Calculated properties

LDA on r²SCAN+rVV10 geometries predicts that an M-phase (P21/c) ZrO$_{2}$ (001) film with 6 layers of metal ions and vacuum on both sides (2×1 cell, bare, doped with 2 In for Zr and 1 O vacancy per 54 Å² cell, dopants in the middle layers) (remark: not checked against measurements; the doped film is only metastable) has a solution energy (taking up bixbyite In2O3 and giving off monoclinic ZrO2) of 0.865 eV per In and a magnitude of the change on doping in the vacuum-level step of 0.29 eV.